Simulation summary

Task: estimate the RPBE//rev-vdW-DF2 result for COOH adsorbed on Ru(0001) precovered with 1.3 cod per nm² (1.59 nm² cell, cod: 1,5-cyclooctadiene) (remark: the same calculation in rev-vdW-DF2 missed its lab check on clean surfaces).
Answer: formation energy (against H2O(g), CH4(g) and H2(g)) 1.81 eV

Task: estimate the r2SCAN result for O interstitial near the interface of noncrystalline SiO2 on noncrystalline InGaZnO4 (model 2) (6.3 Å into the amorphous InGaZnO4 from interface 2, bonded to 1 Ga + 1 In + 1 Zn at charge +2, bonded to 1 Ga + 1 In + 1 Zn at charge -2, Fermi level at the VBM of amorphous InGaZnO4, against O2 molecules) (remark: one site in one model; the defect moves or rebonds away from this site; not checked against measurements).
Answer: formation energy (charge 0) 0.93 eV

Q: What does r2SCAN+rVV10//rev-vdW-DF2 give for the NH2NH adsorbate on Rh(111) with an existing adlayer of 1.9 C5H4Me per nm² (1.57 nm² cell) (remark: the same calculation in rev-vdW-DF2 missed its lab check on clean surfaces; the slab's lower magnetic state isn't used)?
A: The formation energy (against NH3(g) and H2(g)) is 0.82 eV.

Task: estimate the r2SCAN result for interstitial H in the GeO2/Ge(110) interface region (1.8 Å into the amorphous GeO2 from interface 2, bonded to 1 O at charge +1, bonded to 1 O at charge -1, Fermi level at the VBM of Ge, against H2 molecules) (remark: one site in one model; the H stays a proton, with its electrons on the stack's own atoms; not checked against measurements).
Answer: formation energy (charge 0) 0.76 eV and formation energy (charge -1) 1.09 eV

Q: What does HSE06 give for Ge_Si near the SiO2/Si3N4 interface (0.9 Å into the amorphous SiO2 from interface 2, at a site bonded to 1 N + 3 O, Fermi level at the VBM of amorphous Si3N4, against Ge and Si) (remark: one site in one model; not checked against measurements)?
A: The formation energy (charge 0) is 3.30 eV, the formation energy (charge -1) is 6.64 eV and the formation energy (charge -2) is 9.72 eV.

Task: estimate the rev-vdW-DF2 result for HCO on N(CH3)2-precovered Mo(321) (3.6 N(CH3)2/nm²) (1.11 nm² cell) (remark: this method missed its lab check on clean surfaces).
Answer: formation energy (against CH4(g), H2O(g) and H2(g)) 0.33 eV and change in adsorption energy from the clean surface (positive if weaker) 0.14 eV

Task: estimate the optB88-vdW//rev-vdW-DF2 result for SiH3SiH2SiH2* on NbSi2(10-12) (Si-terminated) with 5.2 I per nm² pre-adsorbed (1.53 nm² cell) (remark: the same calculation in rev-vdW-DF2 missed its lab check on clean surfaces; the layer rearranges into a higher form than its reference, and a lower one may exist).
Answer: formation energy (against SiH4(g) and H2(g)) -0.81 eV

Task: estimate the RPBE//rev-vdW-DF2 result for the OH adsorbate on Ir(211) precovered with ethylcyclopentadienyl at an areal density of 1.6 nm⁻² (1.82 nm² cell) (remark: the same calculation in rev-vdW-DF2 missed its lab check on clean surfaces).
Answer: formation energy (against H2O(g) and H2(g)) -0.20 eV

Q: What does r2SCAN+rVV10//rev-vdW-DF2 give for Co(CH3C(O)CC(CH3)O)/CoSi2(110) (Co/Si-terminated) (remark: the same calculation in rev-vdW-DF2 missed its lab check)?
A: The formation energy (against Co(s), CH4(g), H2O(g) and H2(g)) is 3.99 eV.

Q: What does optB88-vdW//rev-vdW-DF2 give for CH3C(O)CHC(CH2)O adsorbed on Si-terminated IrSi(011) (axes b < a < c) precovered with 15.3 Si per nm² (1.57 nm² cell) (remark: the same calculation in rev-vdW-DF2 missed its lab check on clean surfaces; the surface itself rearranges; an adsorbed state may be short-lived; the layer is metastable)?
A: The formation energy (against CH4(g), H2O(g) and H2(g)) is 3.26 eV and the change in adsorption energy from the clean surface (positive if weaker) is -0.29 eV.

Task: estimate the HISS result for Ga_Si near the SiO2/Al0.25Ga0.75N polar-face interfaces (2.0 Å into the amorphous SiO2 from interface 2, the N face, (000-1), of Al0.25Ga0.75N against SiO2, at a site bonded to 1 N + 3 O, Fermi level at the VBM of Al0.25Ga0.75N, against α-Ga and Si) (remark: one site in one model; not converged with the cell's size; a broken-symmetry spin state; a hybrid's energy for a metal is a doubtful reference; not checked against measurements).
Answer: formation energy (charge +1) 3.90 eV

Q: What does r2SCAN+rVV10//rev-vdW-DF2 give for Al(dmap)(CH3) adsorbed on Al-terminated Ni2Al3(10-11) (dmap: 1-dimethylamino-2-propoxide) (remark: the same calculation in rev-vdW-DF2 missed its lab check)?
A: The formation energy (against Al(s), CH4(g), H2O(g), NH3(g) and H2(g)) is 2.54 eV.

Task: estimate the r2SCAN+rVV10//rev-vdW-DF2 result for atomic H adsorbed on Al-terminated θ-CuAl2(001) precovered with 7.5 I per nm² (1.46 nm² cell) (remark: the same calculation in rev-vdW-DF2 missed its lab check on clean surfaces; the surface itself rearranges; may include a further rebuilding of the surface).
Answer: formation energy (against H2(g)) 0.01 eV and change in adsorption energy from the clean surface (positive if weaker) 0.09 eV

Task: estimate the optB88-vdW//rev-vdW-DF2 result for CCHCHCHCHC adsorbed on Al/Ru-terminated RuAl(110) (remark: the same calculation in rev-vdW-DF2 missed its lab check).
Answer: formation energy (against CH4(g) and H2(g)) 6.04 eV

Q: What does r2SCAN+rVV10 give for an O vacancy near the interface of amorphous HfO2 on monolayer WS2 (3.0 Å into the amorphous HfO2 from interface 2, at a site bonded to 4 Hf, Fermi level at the VBM of monolayer WS2, against O2 molecules) (remark: one site in one model; a nearby site is lower; a lower state of another sort isn't counted; a lower structure may be missing; not checked against measurements)?
A: The formation energy (charge +2) is 2.75 eV.

Q: What does RPBE//rev-vdW-DF2 give for NH adsorbed on the Al(CH3)-precovered (6.6 nm⁻²), Al/Co-terminated CoAl(110) surface (0.91 nm² cell) (remark: the same calculation in rev-vdW-DF2 missed its lab check on clean surfaces; an adsorbed state may be short-lived)?
A: The formation energy (against NH3(g) and H2(g)) is 0.75 eV and the change in adsorption energy from the clean surface (positive if weaker) is 0.72 eV.

Q: What does optB88-vdW//rev-vdW-DF2 give for AlH(CH3) adsorbed on the PF3-precovered (3.0 nm⁻²), Al/Rh-terminated RhAl(110) surface (1.01 nm² cell) (remark: the same calculation in rev-vdW-DF2 missed its lab check on clean surfaces; a bond is so stretched that an adsorbate may be little more than its pieces)?
A: The formation energy (against Al(s) and CH4(g)) is -1.35 eV and the change in adsorption energy from the clean surface (positive if weaker) is 0.04 eV.

Task: estimate the rev-vdW-DF2 result for CHCCHCC adsorbed on Al-terminated NiAl(100) (remark: this method missed its lab check).
Answer: formation energy (against CH4(g) and H2(g)) 6.01 eV

Task: estimate the RPBE//rev-vdW-DF2 result for SiHCl2 adsorbed on Ru/Si-terminated CsCl-type RuSi(110) precovered with 6.2 CO per nm² (0.97 nm² cell) (remark: the same calculation in rev-vdW-DF2 missed its lab check on clean surfaces).
Answer: formation energy (against HCl(g), SiH4(g) and H2(g)) -1.38 eV and change in adsorption energy from the clean surface (positive if weaker) 0.78 eV

Q: What does RPBE//rev-vdW-DF2 give for atomic H adsorbed on Si-terminated tetragonal MoSi2(112) precovered with 3.6 (Cp) per nm² (1.65 nm² cell) (remark: the same calculation in rev-vdW-DF2 missed its lab check on clean surfaces; the search may have missed a lower arrangement of the layer)?
A: The formation energy (against H2(g)) is -0.08 eV.

Q: What does r2SCAN give for V_N near the Al0.5Ga0.5N/GaN(0001) interface, with the Al0.5Ga0.5N pseudomorphic (4.1 Å into the Al0.5Ga0.5N from interface 2, the N face, (000-1), of GaN against Al0.5Ga0.5N, at a site bonded to 2 Al + 2 Ga, Fermi level at the VBM of GaN, against N2 molecules) (remark: one site in one model; not checked against measurements)?
A: The formation energy (charge +3) is 3.16 eV, the formation energy (charge +2) is 2.96 eV, the formation energy (charge +1) is 2.76 eV, the formation energy (charge 0) is 5.21 eV and the formation energy (charge -1) is 8.05 eV.

Task: estimate the HSE06 result for an Al vacancy in the near-interface region of Si3N4 on polar-face Al0.25Ga0.75N (1.4 Å into the Al0.25Ga0.75N from interface 2, the N face, (000-1), of Al0.25Ga0.75N against Si3N4, at a site bonded to 4 N, Fermi level at the VBM of Al0.25Ga0.75N, against fcc Al) (remark: one site in one model; includes a wider rearrangement of the stack; not converged with the cell's size; a hybrid's energy for a metal is a doubtful reference; not checked against measurements).
Answer: formation energy (charge -2) 12.38 eV and formation energy (charge -3) 14.70 eV

Task: estimate the RPBE//rev-vdW-DF2 result for SiH2Cl adsorbate on Co/Si-terminated CoSi(100) with a preadsorbed iPr-amd density of 1.3 nm⁻² (1.56 nm² cell, iPr-amd: N,N'-diisopropylacetamidinate) (remark: the same calculation in rev-vdW-DF2 missed its lab check on clean surfaces).
Answer: formation energy (against SiH4(g), HCl(g) and H2(g)) -1.33 eV

Q: What does optB88-vdW//rev-vdW-DF2 give for SiH3SiHSiH3 adsorbed on the Si-terminated TaSi2(10-12) surface precovered with 11.8 Si atoms/nm² (1.53 nm² cell) (remark: the same calculation in rev-vdW-DF2 missed its lab check on clean surfaces)?
A: The formation energy (against SiH4(g) and H2(g)) is -1.14 eV.